First-principles data

Calculations on tetragonal tungsten tantalum carbide (WTaC2) (P4/mmm, #123) (in the unit cell of NbTaC2) with PBE yield an electronic density of states near the Fermi level (within about 0.2 eV) of 0.429 states/eV per atom, an average vF of 7.866 10⁵ m/s, a modulus of rigidity (Hill average) of 185.0 GPa, an isotropic Young's modulus in the Voigt–Reuss–Hill (VRH) scheme of 459.4 GPa, an elastic stiffness constant C11 of 526.0 GPa and an elastic stiffness constant C12 of 253.1 GPa.
Calculations on tetragonal intermetallic HfAu2 (I4/mmm, #139) with PBEsol yield an electronic density of states near the Fermi level (within about 0.2 eV) of 0.480 states/eV per atom, an average vF of 3.012 10⁵ m/s and a melting point of 1821 K.
With PBEsol, we obtain for C15 CaNi2 (Fd-3m) an electronic density of states near the Fermi level (within about 0.2 eV) of 0.875 states/eV per atom.
With LDA, we obtain for hexagonal ordered Mo0.5W0.5PI (P-6m2, #187) (under an applied pressure of 4 GPa) an electronic density of states near the Fermi level (within about 0.2 eV) of 0.590 states/eV per atom.